DFT results

Al3Co (#194), uniaxially strained by +0.75% along [0001] by PBEsol+DMFT -> maximum PM-phase persistent d-shell moment 0.021 Bohr magnetons, max. d-shell μ_inst 1.312 Bohr magnetons, ratio of the quasiparticle effective mass to the band mass 1.116
CuS2C2O6F6 (#2), uniaxially strained by -1.5% along [010] by PBEsol+DMFT -> maximum PM-phase persistent d-shell moment 0.953 Bohr magnetons, max. d-shell μ_inst 0.982 Bohr magnetons
FeMnNi2 (#25) by PBEsol+DMFT -> maximum PM-phase persistent d-shell moment 2.947 Bohr magnetons, max. d-shell μ_inst 3.276 Bohr magnetons
Fe4ReV (#216) by PBEsol+DMFT -> maximum PM-phase persistent d-shell moment 0.942 Bohr magnetons, max. d-shell μ_inst 2.027 Bohr magnetons, ratio of the quasiparticle effective mass to the band mass 2.119
RuN3O3Br (#186) by PBEsol+DMFT -> maximum PM-phase persistent d-shell moment 0.000 Bohr magnetons, max. d-shell μ_inst 1.619 Bohr magnetons
Co2S3 (R-3c), on the lattice of Mn2S3 by PBEsol+DMFT -> maximum PM-phase persistent d-shell moment 0.063 Bohr magnetons, max. d-shell μ_inst 1.350 Bohr magnetons, ratio of the quasiparticle effective mass to the band mass 1.248
Pd3Cr (#139), under 10 GPa pressure by PBEsol+DMFT -> maximum PM-phase persistent d-shell moment 4.072 Bohr magnetons, max. d-shell μ_inst 4.205 Bohr magnetons
Cu3Al4Co (#156) by PBEsol+DMFT -> maximum PM-phase persistent d-shell moment 0.353 Bohr magnetons, max. d-shell μ_inst 1.387 Bohr magnetons, ratio of the quasiparticle effective mass to the band mass 1.446
VMoTe4 (#164) by PBEsol+DMFT -> maximum PM-phase persistent d-shell moment 0.781 Bohr magnetons, max. d-shell μ_inst 2.012 Bohr magnetons, ratio of the quasiparticle effective mass to the band mass 1.746
B2 TaRu (Pm-3m), at 1.5 GPa by PBEsol+DMFT -> maximum PM-phase persistent d-shell moment 0.242 Bohr magnetons, max. d-shell μ_inst 1.515 Bohr magnetons, ratio of the quasiparticle effective mass to the band mass 1.176
Au4V (#12), (001)-plane biaxial strain: -0.8% by PBEsol+DMFT -> maximum PM-phase persistent d-shell moment 2.594 Bohr magnetons, max. d-shell μ_inst 2.977 Bohr magnetons
FeRh2Al (P4/mmm) by PBEsol+DMFT -> maximum PM-phase persistent d-shell moment 2.965 Bohr magnetons, max. d-shell μ_inst 3.096 Bohr magnetons
Ni7Si (#225), uniaxially strained by -2.4% along [111] by PBEsol+DMFT -> maximum PM-phase persistent d-shell moment 0.256 Bohr magnetons, max. d-shell μ_inst 1.041 Bohr magnetons, ratio of the quasiparticle effective mass to the band mass 1.821
Ni3Pt2Mn (#47), under 12 GPa pressure by PBEsol+DMFT -> maximum PM-phase persistent d-shell moment 3.210 Bohr magnetons, max. d-shell μ_inst 3.453 Bohr magnetons
Ir3Nb3Ge2Si (#189) by PBEsol+DMFT -> maximum PM-phase persistent d-shell moment 0.187 Bohr magnetons, max. d-shell μ_inst 1.747 Bohr magnetons, ratio of the quasiparticle effective mass to the band mass 1.094
MnTiO4 (#14), (001)-plane biaxial strain: +2% by PBEsol+DMFT -> maximum PM-phase persistent d-shell moment 2.945 Bohr magnetons, max. d-shell μ_inst 3.150 Bohr magnetons